DFT results

potassium tetrasilicate (space group P-1, no. 2) by r²SCAN => ⟨γ⟩_Wulff 0.31 J/m², relative area of the most exposed facet family in the Wulff construction 58 %, ECS flatness 2, elongation of the equilibrium crystal shape 3.03, particle sphericity from the Wulff construction 0.64, energy of formation of a 5 nm nanocrystal -2.775 eV/atom
Mg6Pd5HfBr36 (space group P321, no. 150) by HSE => calculated band gap 2.08 eV
Na4Al3Ge3O12(NO2) (space group Cc, no. 9) by r²SCAN => cell volume per atom 15.0 Å³ per atom
MnScN2 (space group C2/m, no. 12) by r²SCAN => site magnetic moment (max.) 3.19 Bohr magnetons, saturation magnetization 0.00 T, energy change from FM to the most stable non-FM ordering -126.3 meV per magnetic atom
Cu2CdSnSeS3 (space group Cm, no. 8) by the study of doping limits (r2SCAN, against HSE06's band edges) => n-type doping limit below the conduction band minimum 0.15 eV, p-type doping limit above the VBM 0.24 eV, max(n-type doping limit below CBM, p-type doping limit above VBM) 0.24 eV
TeO3 (space group P42/nmc) by r²SCAN => ρ 6.12 g/cm3, energy relative to competing phases 31 meV per atom, crystal binding energy relative to isolated atoms 3.60 eV/atom; vs observed: TeO3 (α): density 5.07 g/cm³
BOI (space group Pnma, no. 62) by an optimally tuned hybrid (PBE-based) => tuned short-range Fock exchange fraction α 53.7 %, spatial spread of the Wannier orbital on which the hybrid functional is tuned 2.08 Å²
perovskite cadmium metatitanate (space group Pnma, no. 62) by r²SCAN => shear modulus of elasticity 98 GPa, E-modulus 255 GPa; vs observed: shear modulus 98 GPa (perovskite, isotropic aggregate value)
Ba4Be3SiO6N2 (space group C2/m, no. 12) by r2SCAN+rVV10 => ρ 5.56 g/cm3, energy relative to competing phases 60 meV per atom, crystal binding energy relative to isolated atoms 5.79 eV/atom
MgNbO3 (space group P-3c1), (0001) surface by r²SCAN (remark: may be polar) => E_surf 1.39 J/m²
anti-Th3P4-type Yb4As3 by r²SCAN => E_f -1.51 eV/atom
K2W7S16(1 0 0) surface (space group Pc, no. 7) by r2SCAN+rVV10 => E_surf 0.08 J/m²
Fe17Pt2 (space group Fmmm) by r²SCAN => ρ 9.44 g/cm3, energy relative to competing phases 118 meV per atom, crystal binding energy relative to isolated atoms 4.77 eV/atom, DOS at the Fermi level 0.72 per eV per atom
Mg2V4B9 (space group Cmcm, no. 63) by r²SCAN => ρ 4.39 g/cm3, energy relative to competing phases 119 meV per atom, crystal binding energy relative to isolated atoms 5.71 eV/atom, DOS at the Fermi level 0.31 per eV per atom
LiMgCdAlTe4 (space group I-4, no. 82) by HSE06+D3 => calculated direct band gap 2.73 eV, calculated band gap in the presence of spin-orbit coupling 2.43 eV, ρ 4.70 g/cm3, energy relative to competing phases 20 meV per atom
Y2NiSi3 (space group P6/mmm, no. 191) by r²SCAN => average vacancy-set energy 2.23 eV
NaDyCu6O8 (space group Pm-3, no. 200) by PBEsol+U, on the structure from r2SCAN+U, of the electrons alone, at long wavelengths => index of refraction 3.166, n_max − n_min 0.000
BaSi2O2N2 (space group P2_1/c, no. 14) by r²SCAN => E_f -2.29 eV/atom
BiV4O8(AsO4)3 (space group P-4), (001) surface by HSE06, as a correction to r2SCAN+rVV10 (remark: the crystal distorts in a learned potential) => E_vac − E_VBM (HSE06) 9.68 eV, HSE06 electron affinity of the most stable surface 7.07 eV
YBi3O6 (space group R3m, no. 160) by HSE06+D3 => E_f -1.73 eV/atom
Pb7PdTi16O40(1 0 2) surface (space group Amm2, no. 38) by r²SCAN => E_surf 0.73 J/m²
La2C2N (space group C2/m, no. 12) by r2SCAN+rVV10 => ρ 5.97 g/cm3, energy relative to competing phases 42 meV per atom, crystal binding energy relative to isolated atoms 6.52 eV/atom, DOS at the Fermi level 0.31 per eV per atom
LiIn2S3Cl (space group P4_332, no. 212) by r2SCAN+rVV10 => magnetic moment per atom 0.00 Bohr magnetons per atom
Mg2HfTiO6 (space group R-3, no. 148) by r2SCAN+U => compression modulus 168 GPa
BiAs3O6 (space group P21212) by r2SCAN+rVV10 => cell volume per atom 15.8 Å³ per atom
Y2BeB2O7 (space group P-42_1m, no. 113) by r²SCAN => cell volume per atom 9.7 Å³ per atom
AcCu3(1 1 0) surface (space group Immm, no. 71) by r2SCAN+rVV10 => E_vac − EF 2.94 eV
MnFe2Co3 (space group P4/mmm, no. 123) by r²SCAN => cell volume per atom 11.5 Å³ per atom
Sr16UTa6TcO24N8 (space group P1) by r²SCAN => E_f -2.69 eV/atom
BaAg (space group Cmcm, no. 63) by GGA-PBEsol => compression modulus 25 GPa
NaHg2InS4 (space group I-42m) by r2SCAN+rVV10 => ρ 5.35 g/cm3, energy relative to competing phases 71 meV per atom, crystal binding energy relative to isolated atoms 2.81 eV/atom
HfZr2TiSi6Se2(0 0 1) surface (space group Pmma, no. 51) by r²SCAN => E_surf 0.14 J/m²